{"compound": "SnAgLi2", "space_group": "Fm-3m, #225", "system": "neutral tin vacancy, simulation box of 32 atoms", "method": "PBE", "density of states within about 0.4 eV of the Fermi level [states/eV per atom]": 0.338}
{"compound": "W2C", "space_group": "P-31m", "system": "neutral W vacancy, 27-atom cell", "method": "rVV10", "density of states within about 0.4 eV of the Fermi level [states/eV per atom]": 0.478}
{"compound": "CuRu3", "space_group": "P-6m2, #187", "method": "PBEsol", "density of states within about 0.4 eV of the Fermi level [states/eV per atom]": 0.742}
{"compound": "NbTaC2", "space_group": "P-6m2, #187", "system": "tungsten incorporated on the niobium sublattice, 1 out of 8", "method": "r2SCAN+SOC", "density of states within about 0.4 eV of the Fermi level [states/eV per atom]": 0.380}